Computed values

HfCuAl (space group No. 38) / DFT-r2SCAN / Hf 5d partial density of states at the Fermi level per eV per Hf atom 1.05 / Cu 3d partial density of states at the Fermi level per eV per Cu atom 0.15 / Al 3p partial density of states at the Fermi level per eV per Al atom 0.22
orthorhombic Fe3B / DFT-r2SCAN / Fe 3d partial density of states at the Fermi level per eV per Fe atom 0.45 / B 2p partial density of states at the Fermi level per eV per B atom 0.19
Rh2CoAl (space group P4/mmm) / DFT-r2SCAN / Rh 4d partial density of states at the Fermi level per eV per Rh atom 0.41 / Co 3d partial density of states at the Fermi level per eV per Co atom 1.16 / Al 3p partial density of states at the Fermi level per eV per Al atom 0.10
NbCrPd6 (space group No. 123) / DFT-r2SCAN / Nb 4d partial density of states at the Fermi level per eV per Nb atom 0.49 / Cr 3d partial density of states at the Fermi level per eV per Cr atom 1.04 / Pd 4d partial density of states at the Fermi level per eV per Pd atom 0.18